bare ruthenium(0001) versus amorphous SiO2, OH coverage 4.1 nm⁻², initial uptake of RuO4 after the inhibitor benzotriazole (100 Pa; a full layer wherever it stays), at 10 Pa precursor
functional: transition-state theory on r2SCAN+rVV10 (no better than guessing on published processes)
remark: this method missed its lab check on sticking probabilities; first steps on ideal surfaces, not a film's selectivity; one patch of a glass that a learned potential made; the limits are for a further step that takes 1 s or no time; the slab has a lower form; this approach missed its lab check on selectivity; uptake on Ru(0001) may be too high; uptake on SiO2 may be too low
lower bound on log10(r_uptake on Ru(0001) / r_uptake on SiO2) at 150 °C: 11.3
lower bound on log10(r_uptake on Ru(0001) / r_uptake on SiO2) at 250 °C: 5.3
lower bound on log10(r_uptake on Ru(0001) / r_uptake on SiO2) at 350 °C: 5.0
upper limit of the common logarithm of the uptake rate on Ru(0001) divided by that on SiO2, 150 °C: 23.4
upper limit of the common logarithm of the uptake rate on Ru(0001) divided by that on SiO2, 250 °C: 7.9
upper limit of the common logarithm of the uptake rate on Ru(0001) divided by that on SiO2, 350 °C: 9.2